According to r²SCAN+rVV10//rev-vdW-DF2, CH2NH2(a) → CHNH2(a) + H(a) on the Mo(321) facet (remark: the same calculation in rev-vdW-DF2 missed its lab check) has an activation barrier from the adsorbed reactant of 0.80 eV.